tetragonal intermetallic ZrCuAl₄ (space group I4/mmm), (116) face
functional: r2SCAN
surface energy: 1.2 J/m2

LiCuTe (space group F-43m), (111) surface
functional: r2SCAN
remark: may be polar
surface energy: 0.6 J/m2

tetragonal barium silver scandium oxide (Ba₂AgScO₄) (space group P4/mmm), (101) face
functional: r2SCAN
surface energy: 0.8 J/m2

4H-gallium monophosphide, (101̄0) face
functional: r2SCAN
surface energy: 1.0 J/m2
experiment: GaP (zinc-blende, F-43m): surface energy = 1.9 J/m² ((110) face)

tetragonal HgCu₂SiS₄ (space group I4̄), (100) face
functional: r2SCAN
surface energy: 0.5 J/m2

orthorhombic potassium cuprate(III) (space group Pmmm), (100) face
functional: r2SCAN
surface energy: 0.3 J/m2

monoclinic silicon(IV) oxide (space group Pm), (031) face
functional: r2SCAN
remark: may be polar
surface energy: 2.2 J/m2
experiment: SiO2 (amorphous): mean surface energy = 0.26 J/m² (296 K, total surface energy, anhydrous, heat of solution)

hexagonal intermetallic BaAg₄Zn (space group P6̄m2), (101̄0) face
functional: r2SCAN
surface energy: 0.7 J/m2

monoclinic LaOSe (space group P2₁/c), (102) face
functional: r2SCAN
surface energy: 0.4 J/m2

Ba3MgGeN4 (space group Pnna), (101) surface
functional: r2SCAN
surface energy: 0.9 J/m2

(NO)F·4HF (space group Cc), (031) surface
functional: r2SCAN+rVV10
surface energy: 0.2 J/m2

monoclinic NaGeVO₅ (space group P2₁/c), (100) face
functional: r2SCAN+rVV10
surface energy: 0.8 J/m2

KInSb4 (space group Pnma), (001) surface
functional: r2SCAN
remark: may be polar
surface energy: 0.4 J/m2

NaGeNbO5 (space group P21/c), (10-1) surface
functional: r2SCAN+rVV10
surface energy: 1.1 J/m2

Ag2ZnSnTe4 (space group I-4), (110) surface
functional: r2SCAN
remark: may be polar
surface energy: 0.3 J/m2

rhombohedral Ga₂CaSi₂As₂ (space group R3̄m), (011̄5) face
functional: r2SCAN
surface energy: 0.9 J/m2